DFT results

compound; space group; method; remark; bulk elastic modulus [GPa]
rhombohedral K3Na3AsP2H3; No. 146; r²SCAN; -; 19
orthorhombic In4AlGaAs2Sb4; No. 21; PET-OMAD-S (machine-learned potential); -; 58
tetragonal Cd2HgSSe2; No. 119; PET-MAD-S 1.6 (machine-learned potential); -; 52
monoclinic AcCN2F; No. 11; PBEsol; -; 81
Ta2Nb3Fe; Cm; PET-OMat-S (machine-learned potential); -; 188
CdHg5S2Se4; P1; Stillinger-Weber (force field); -; 56
Mg5Se4Te; I-4m2; PET-MAD-S 1.6 (machine-learned potential); -; 45
tetragonal ordered AgCl0.5Br0.5; No. 122; PBEsol; -; 38
monoclinic NiAg2Cu3Ir; No. 8; MACE-MPA-0 (machine-learned potential); -; 137
monoclinic Sn6AsTe3S2; No. 12; PBEsol; -; 55
TiMn2S6; C2/m; rVV10; -; 37
Hf5PtZn4; P4/mmm; PBEsol; -; 138
monoclinic CaAuMgZnGa; No. 5; HSE06; -; 54
rhombohedral Mg4Au3As; No. 166; PET-MAD-S 1.6 (machine-learned potential); -; 71
monoclinic Hf4Ni4Si5Ge3; No. 8; r²SCAN; -; 162
RbTlIn2Cl4; P2/m; PBEsol; -; 22
orthorhombic YBi3O4Se2; No. 38; PBEsol; -; 85
orthorhombic FeCoPt2; No. 47; PBEsol; -; 239
orthorhombic BiGaO3; No. 62; PBEsol; -; 177
tetragonal Sc3ZnAl2; No. 123; SevenNet-l3i5 (machine-learned potential); doubtful: it relaxed to a cell whose proportions differ from the given one's by over 8%; 80
TiPd2Au4; C2/m; EAM (force field); -; 157
tetragonal MoCr3Rh4; No. 139; SevenNet-l3i5 (machine-learned potential); not the ground state; 235
tetragonal AlFeNi2C; No. 123; r²SCAN; doubtful; 198
WRh5; Amm2; PET-MAD-S 1.6 (machine-learned potential); -; 257
monoclinic ordered Nb2Te2.5S0.5; No. 8; MACE-MPA-0 (machine-learned potential); -; 44
Sc4ZrN4; I4/m; PET-MAD-S 1.6 (machine-learned potential); -; 170
orthorhombic ordered BaS0.25Se0.75; No. 47; PBEsol; -; 42
orthorhombic Pd3Au2Al; No. 65; PET-OMAD-S (machine-learned potential); -; 174
rhombohedral Ca2LaAg2Al7; No. 166; PET-OMAD-S (machine-learned potential); -; 65
orthorhombic Ca3Ag6Sn5Si; No. 42; PET-MAD-S 1.6 (machine-learned potential); -; 59
trigonal YAgS2; No. 156; HSE06; -; 62
trigonal PbZnTe2; No. 156; rVV10; -; 25